| Formula | Case | Theory | Remark | Result |
|---|---|---|---|---|
| phosphosilicate glass with one P to eight Si (modelled as Si32P4O74) | reaction Si-O + H2O → Si-OH + H-O of one molecule with one Si-O bond, at one 1.62 Å bond picked for a low transition state, with the attacked Si bonded to 4 O, and the leaving O to 2 Si at an angle of 132° to the bond, in the product | r2SCAN+rVV10 | the glass is a bond-switching model | distance between the attacked Si and the leaving O 2.64 Å; d(Si–O) between the attacked atom and the O from the molecule 1.63 Å; distance d(O–H) between the molecule's O and the H being transferred 1.94 Å; leaving O–transferred H separation 0.97 Å |
| organosilicate glass (SiCOH) with CH3/Si = 2/3 (Si27C18O45H54 model) | reaction Si-O + H2S → Si-SH + H-O of one molecule with one Si-O bond, at the saddle point for breaking a typical 1.62 Å bond between the Si under attack (4 O neighbors) and the leaving O (2 Si neighbors, bond angle 139°) | r2SCAN+rVV10 | the glass is a bond-switching model | distance between the attacked Si and the leaving O 1.83 Å; d(Si–S) between the attacked atom and the S from the molecule 2.53 Å; distance d(S–H) between the molecule's S and the H being transferred 1.81 Å; leaving O–transferred H separation 1.07 Å |